Simulation summary

Calculations on the (010) surface plane of monoclinic La$_{6}$CO$_{5}$ (#12) (thickness t = 5.5 Å) with PBEsol yield a N(E) within ~0.2 eV of E$_{F}$ of 0.668 states/eV per atom.
With MS1, we obtain for D019 WIr$_{3}$ (#194) a N(E) within ~0.4 eV of E$_{F}$ of 0.531 states/eV per atom.
With OFR2, we obtain for the Sn$_\text{Al}$ defect (next to 6 Al, 3 Hf and 3 Ti) in rhombohedral HfTi$_{4}$Al$_{2}$C$_{3}$ (#160) (1 out of 8) a N(E) within ~0.4 eV of E$_{F}$ of 0.327 states/eV per atom.
With SG4, we obtain for the Zr$_\text{Ca}$ defect in hexagonal Ca$_{2}$Mg$_{3}$Ir (#194) (1 out of 12) a N(E) within ~0.4 eV of E$_{F}$ of 0.615 states/eV per atom.
Calculations on the Al$_\text{Ga}$ defect (site 2 of 2) in tetragonal MnGa$_{2}$O$_{4}$ (manganese gallate) (#82) (1 out of 10) with PBEsol yield a cell spin magnetic moment of 25 Bohr magnetons and a maximum local spin moment of 4.094 Bohr magnetons.
With HSE06, we obtain for a sheet of MoTlOI4 (C2) (3 layers) (remark: not the ground state) an ionization energy of 6.0 eV.
With HSE06, we obtain for the (100) surface of Sc4TiO4Se4 (C2/m) (13.1 Å film) (remark: doubtful) a theoretical electronic band gap of 0.2 eV.
With PBEsol, we obtain for the (010) surface of CuCd2GaS4 (Cm) (5.8 Å film) a surface energy of 0.4 J/m^2.
With HSE06, we obtain for the neutral Li$_\text{i}$ defect in tetragonal Ga$_{4}$AlP$_{4}$As (#82) (30-atom cell, chemical potentials of the pure elements) (remark: doubtful: it includes the strain energy of another functional's geometry) an energy of formation of 0.9 eV.
With r2SCAN, we obtain for the (11$\bar{2}$0) surface plane of rhombohedral In$_{3}$GaP$_{2}$Sb$_{2}$ (#160) (thickness t = 4.3 Å) a mean distance to the closest neighbouring atom of 2.536 angstrom, a slab thickness d between the centres of the outermost atoms of 3.229 angstrom and a shortest nearest-neighbor distance of 2.318 angstrom.
Calculations on monoclinic Ti$_{2}$Sn$_{3}$S$_{4}$Se$_{6}$ (#8) with HSE06+D3(BJ) yield a theoretical lowest direct bandgap of 1.233 eV.
With r2SCAN+D3(BJ), we obtain for the Sb$_\text{Ni}$ defect in rhombohedral NiSe (nickel selenide) (#166) (1 out of 14) a substitutional energy of 1.4 eV.